Calculated properties

[r2SCAN+rVV10] pristine rutile TiO2(110), reaction Ti* + SnCl4(g) → [1 Sn in Ti's place]* + TiCl4(g) at a top Ti atom (originally bonded to 5 O), 1.15 nm² surface cell (remark: not checked against measurements; sensitive to the slab's thickness): ΔE_conv = 1.16 eV
[HSE06-D3(BJ)//r2SCAN+rVV10] amorphous SiO2 with 1.4 free OH per nm², reaction Si* + WCl6(g) → [1 W in Si's place, with 2 Cl adsorbed]* + SiCl4(g) at a top Si atom (originally bonded to 4 O), 1.45 nm² cell (remark: not checked against measurements; a state may be metastable; another Si also takes a fifth neighbour, which the equation doesn't show; one patch of a glass that a learned potential made; the site is in a strained three-membered ring; the surface is metastable, as it has a lower form): ΔE_conv = -1.42 eV